Simulation summary

Calculations on Ti8Sn2Bi (space group C2/m, monoclinic) with DFT (r2SCAN) yield an average Ti Bader charge of 0.56 e, an average Sn Bader charge of -1.52 e and an average Bi Bader charge of -1.44 e.
Calculations on AgCdGaTe3 (space group Cm, monoclinic) with r2SCAN + spin-orbit coupling yield a spin splitting ΔEVB of 23 meV, a valence-band spin-splitting coefficient α of 1.1 eV Å, a conduction-band spin splitting of 13 meV and a k-linear conduction-band spin-splitting coefficient of 1.2 eV Å.